Simulation summary

[r²SCAN+rVV10] C32H28N10O4S2 (P-1): electrons per atom (filled shells, N 2p) = 3.6, band centre from the valence band top (filled shells, N 2p) = -4.56 eV, electrons per atom (filled shells, S 3p) = 1.5, band centre from the valence band top (filled shells, S 3p) = -7.64 eV
[r2SCAN] Ba8In2P (C2/m): bulk modulus = 12 GPa
[r²SCAN+U] MnIn2F4 (I4/mmm): volume = 17.3 Å³ per atom
[r2SCAN] MnNi6Sb (P-6m2): volume = 12.0 Å³ per atom
[HSE06] CaNb4O8 (Cm): calculated band gap = 0.00 eV
[r2SCAN] PrBe13 (Fm-3c): interband ε2 (0.5 eV) = 56, interband ε2 (0.75 eV) = 22, interband ε2 (1 eV) = 19, interband ε2 (1.25 eV) = 14, interband ε2 (1.5 eV) = 13, interband ε2 (2 eV) = 15
[r2SCAN] Ti6VSb (Amm2): quadrupole coupling size (Sb) = 41.5 MHz, highest NQR line (Sb) = 11.5 MHz
[r2SCAN] TiCrSi (Pnma): volume = 14.1 Å³ per atom